Compound & System & Theory & Remark & Result \\
\hline
(2×2)-O/Ru(0001) (0.25 ML, hcp hollow) & surface Ru atom (bonded to H, O and 9 Ru; 1.1 Å below the adsorbate-free surface's top heavy atom) beside the adsorbed product of the step RuCp2 → C10H9Ru* + H* (RuCp2 dissociates at a C-H bond of a ring), coverage 0.99 per nm² & r2SCAN ΔSCF on r2SCAN+rVV10 geometries & its lab check passed, but had no case like this; the product may have lower forms & Ru 3d5/2 BE (vs. E_F, one-point calibration to experiment) 279.98 eV; Ru 3d5/2 binding energy shift relative to the substrate peak -0.02 eV; Ru 3d5/2 initial-state shift vs. the substrate line 0.07 eV; final-state (screening) contribution to the Ru 3d5/2 binding energy shift from the substrate line -0.09 eV \\
bare RuAl(110) & surface Ru atom (bonded to H, 6 Al and 4 Ru; level with the adsorbate-free surface's top heavy atom) beside intact adsorbed SiMe3(NMe2), coverage 1.00 per nm² & RPBE ΔSCF on r2SCAN+rVV10 geometries & its lab check passed, but had no case like this; its calibration, in a metal, may not carry over & Ru 3d5/2 BE (vs. E_F, one-point calibration to experiment) 278.63 eV \\